- KNiCl$_{3}$ in Pm-3m: DFT-HSE06 (remark: not the ground state; doubtful) K$_{0}$ 48 GPa
- Na$_{2}$AlGaSSe$_{3}$ in P1, on the lattice of Cu2AlGaSSe3: r2SCAN0 theoretical band gap 4.48 eV
- Hf$_{2}$Zr$_{2}$C$_{3}$O in R-3m: DFT-PBEsol theoretical band gap 0.00 eV
- Ba$_{2}$InO$_{4}$ in I4/mmm: DFT-HSE06 average DOS within approximately ±0.2 eV of the Fermi level 0.419 states/eV per atom, G$_{VRH}$ 47.22 GPa, VRH Young's modulus 122.0 GPa, C$_{11}$ 165.8 GPa, C$_{12}$ 58.10 GPa, C$_{13}$ 64.86 GPa
- Nb$_{3}$Si$_{5}$C$_{8}$ in P3m1, +1.2% uniaxial strain along [1-100]: DFT-r2SCAN average DOS within approximately ±0.4 eV of the Fermi level 0.324 states/eV per atom, strain-induced change in total energy 1.857 meV atom⁻¹, tension-positive uniaxial stress 4.264 GPa
- Ag$_{2}$CuAsS$_{4}$ in Fmm2: DFT-r2SCAN cell volume per atom 20.9 Å^3/atom
- BaYCo$_{4}$P$_{4}$ in P4/mmm, at 3 GPa: DFT-r2SCAN cell volume per atom 15.2 Å^3/atom
- Y4IrTe3 in Cmmm, P2/m order: optB88-vdW theoretical band gap 0.00 eV